Formula & Space group & Case & Theory & Remark & Magnetization M [Bohr magnetons per atom] & experiment \\
\hline
Mg$_{3}$VRh$_{4}$ & No. 123 & (110)-oriented surface, 6.5 Å thick & DFT (LDA) & doubtful & 0.0 & - \\
PtPd$_{2}$Ni$_{4}$ & No. 160 & (11$\bar{2}$0)-oriented surface, 6.6 Å thick & DFT-PBEsol & - & 0.6 & - \\
BaYb$_{2}$NiO$_{5}$ & No. 71 & - & DFT (r2SCAN) & - & 0.0 & - \\
PtNiO2 & - & (11-20) film, about 7 Å thick (on the ordered crystal's own axes), with Co for the outermost Ni & hybrid DFT (HSE06) & - & 0.3 & - \\
W$_{2}$Cr$_{4}$GeSi & No. 123 & - & HSEsol & - & 0.5 & - \\
Cu$_{4}$CoSnSiS$_{7}$ & No. 1 & - & hybrid DFT (HSE06) & not the ground state & 0.2 & - \\
Fe$_{5}$Ga & No. 12 & (100)-oriented surface, 3.4 Å thick & DFT (r2SCAN) & - & 2.4 & - \\
FeNi$_{4}$Al & No. 12 & (100)-oriented surface, 11.4 Å thick & DFT-PBEsol & - & 0.6 & - \\
Heusler PrAu2In & - & - & LDA+U & doubtful: the cells may be in different spin or electronic states, so their differences needn't come from the stated change & 0.5 & - \\
VCo2Ga & Fm-3m & (110) surface, 4.0 Å film & DFT-PBEsol & - & 0.0 & - \\
Co$_{2}$PtNi & No. 139 & (100)-oriented surface, 7.2 Å thick & hybrid DFT (HSE06) & - & 1.4 & - \\
Cu$_{4}$ZnCoPb$_{2}$Se$_{8}$ & No. 38 & - & hybrid DFT (HSE06) & - & 0.2 & - \\
BaFe$_{2}$H$_{6}$ & No. 191 & (10$\bar{1}$1)-oriented surface, 6.2 Å thick & r²SCAN+rVV10 & - & 0.6 & - \\
antiperovskite Fe$_{3}$PtN & - & - & PBEsol+SOC & - & 1.6 & saturation moment per atom 1.55 μB \\
Hf2WTiO8 & Imm2 & - & DFT (r2SCAN) & doubtful & 0.2 & - \\
TiWCoRu5Al4 & Pmm2 & - & DFT-PBEsol & - & 0.0 & - \\
KVF$_{2}$Cl$_{2}$ & No. 123 & - & DFT-PBEsol & - & 0.3 & - \\
TaNbMoMn & No. 99 & (110)-oriented surface, 6.6 Å thick & hybrid DFT (HSE06) & doubtful: the cells may be in different spin or electronic states, so their differences needn't come from the stated change & 0.6 & - \\
Ru$_{3}$Co$_{2}$Ni$_{2}$ & No. 166 & (0001)-oriented surface, 14.3 Å thick & DFT (r2SCAN) & - & 1.2 & - \\
Fe$_{3}$Co$_{4}$ & No. 139 & - & DFT-PBEsol & - & 2.1 & - \\
PtPdNi$_{2}$ & No. 166 & (11$\bar{2}$0)-oriented surface, 6.7 Å thick & hybrid DFT (HSE06) & - & 0.7 & - \\
VSb$_{3}$Se$_{8}$ & No. 166 & two-dimensional structure, thickness 1 layer & DFT (r2SCAN) & - & 0.2 & - \\
CoPt$_{4}$Ni$_{4}$ & No. 139 & - & DFT-PBEsol & - & 0.7 & - \\
Ni3AlAg2Cu9 & Cm & - & hybrid DFT (HSE06) & - & 0.1 & - \\